cubic MgNi<sub>2</sub>Al (Fm-3m, No. 225), (110) surface, 4.1 Å film by PBEsol -> specific surface energy 1.41 J m⁻²
orthorhombic NbNiGe (Pnma, No. 62), (100) surface, 12.5 Å film by HSE06 (remark: doubtful: it includes the strain energy of another functional's geometry) -> specific surface energy 2.88 J m⁻²
CV2 (Pbcn), (001) surface, 12.5 Å film by r2SCAN -> specific surface energy 3.34 J m⁻²
monoclinic CrIrNi (P2<sub>1</sub>/m, No. 11), (010) surface, 8.3 Å film by TM (remark: doubtful: it includes the strain energy of another functional's geometry) -> specific surface energy 3.01 J m⁻²
Fe2Ni7 (P-31m), (0001) surface, 6.0 Å film by BEEF-vdW (remark: doubtful: it includes the strain energy of another functional's geometry) -> specific surface energy 1.82 J m⁻²
pyrite LiO<sub>2</sub>, (001) surface, 4.8 Å film by r2SCAN+D4 (remark: doubtful: the cells may be in different spin or electronic states, so their differences needn't come from the stated change) -> specific surface energy 0.14 J m⁻²
tetragonal AgPbSeF (P4/nmm, No. 129), (100) surface, 4.1 Å film by HSE06 -> specific surface energy 0.29 J m⁻²
Pt3S2Se2Te2 (Cm), (010) surface, 3.8 Å film by r2SCAN (remark: doubtful: it includes the strain energy of another functional's geometry) -> specific surface energy 0.43 J m⁻²
orthorhombic Sc<sub>2</sub>ZrO (Cmmm, No. 65), (100) surface, 9.5 Å film by r2SCAN -> specific surface energy 1.30 J m⁻²
cubic MgPdAuZn (F-43m, No. 216), (110) surface, 13.3 Å film by r2SCAN -> specific surface energy 1.08 J m⁻²
tetragonal ZrWCoSi<sub>2</sub> (I-4m2, No. 119), (100) surface, 5.6 Å film by BLYP (remark: doubtful: it includes the strain energy of another functional's geometry) -> specific surface energy 1.47 J m⁻²
tetragonal WCoNi<sub>2</sub> (I4/mmm, No. 139), (100) surface, 7.0 Å film by vdW-DF2 (remark: doubtful: it includes the strain energy of another functional's geometry) -> specific surface energy 2.42 J m⁻²
tetragonal ZrRhAu (I4mm, No. 107), (100) surface, 8.5 Å film by WC (remark: doubtful: it includes the strain energy of another functional's geometry) -> specific surface energy 2.29 J m⁻²
RbK2I3 (P-3m1), (10-10) face, 13.1 Å film by WC (remark: doubtful: it includes the strain energy of another functional's geometry) -> specific surface energy 0.28 J m⁻²
tetragonal Sc<sub>5</sub>PtAu<sub>4</sub> (P4/mmm, No. 123), (110) surface, 9.4 Å film by PET-OMat-S (machine-learned potential) -> specific surface energy 1.05 J m⁻²
tetragonal AuAl (P4/nmm, No. 129), (001) surface, 10.5 Å film by r2SCAN+SOC -> specific surface energy 0.95 J m⁻²
tetragonal MgSc<sub>5</sub>Ir<sub>4</sub> (P4/mmm, No. 123), (110) surface, 8.9 Å film by HISS (remark: doubtful: it includes the strain energy of another functional's geometry) -> specific surface energy 1.94 J m⁻²
hexagonal HfPdSi (P-62m, No. 189), (10-10) surface, 7.6 Å film by HISS (remark: doubtful: it includes the strain energy of another functional's geometry) -> specific surface energy 2.12 J m⁻²
orthorhombic BaCaCdAsBi (Cmc2<sub>1</sub>, No. 36), (100) surface, 4.6 Å film by PET-OMAD-S (machine-learned potential) -> specific surface energy 0.57 J m⁻²
cubic Li<sub>2</sub>PtAl (F-43m, No. 216), (110) surface, 12.7 Å film by r2SCAN+SOC -> specific surface energy 1.14 J m⁻²
orthorhombic W<sub>4</sub>Mo<sub>4</sub>Cr (Fmmm, No. 69), (010) surface, 9.3 Å film by PET-OMat-S (machine-learned potential) -> specific surface energy 3.21 J m⁻²
hexagonal ZnWN<sub>2</sub> (P6<sub>3</sub>/mmc, No. 194), (11-20) surface, 7.2 Å film by r2SCAN+SOC (remark: doubtful: it includes the strain energy of another functional's geometry) -> specific surface energy 2.73 J m⁻²
orthorhombic InGaSSe (Pmn2<sub>1</sub>, No. 31), (100) surface, 11.7 Å film by HSE06 (remark: doubtful: it includes the strain energy of another functional's geometry) -> specific surface energy 0.47 J m⁻²
paratellurite (TeO<sub>2</sub>), (100) surface, 9.7 Å film by LDA (remark: doubtful: it includes the strain energy of another functional's geometry) -> specific surface energy 0.64 J m⁻²
rhombohedral Ti<sub>2</sub>GaC (R3m, No. 160), (11-20) surface, 7.6 Å film by PET-OMAD-S (machine-learned potential) -> specific surface energy 2.44 J m⁻²
rhombohedral SrIrRh<sub>2</sub>Ga<sub>4</sub> (R-3m, No. 166), (10-10) surface, 6.1 Å film by PET-MAD-S 1.6 (machine-learned potential) -> specific surface energy 1.47 J m⁻²
monoclinic W<sub>3</sub>Mo<sub>4</sub> (C2/m, No. 12), (110) surface, 12.9 Å film by PBEsol -> specific surface energy 3.45 J m⁻²
FrZnBi (P-6m2), (11-20) surface, 4.7 Å film by PBEsol -> specific surface energy 0.28 J m⁻²
Cd5Se3Te2 (R3m), (010) surface, 8.8 Å film by r2SCAN+SOC (remark: doubtful: it includes the strain energy of another functional's geometry) -> specific surface energy 0.28 J m⁻²
tetragonal Y<sub>5</sub>InAl<sub>4</sub> (P4/mmm, No. 123), (110) surface, 5.1 Å film by PBEsol -> specific surface energy 1.15 J m⁻²
tetragonal Ca<sub>2</sub>BiAs (P4/mmm, No. 123), (110) surface, 7.5 Å film by HSE06 (remark: doubtful: it includes the strain energy of another functional's geometry) -> specific surface energy 0.45 J m⁻²
hexagonal Sc<sub>3</sub>Pd<sub>2</sub>Al<sub>3</sub>Si (P-62m, No. 189), (10-10) surface, 18.4 Å film by PBEsol -> specific surface energy 1.66 J m⁻²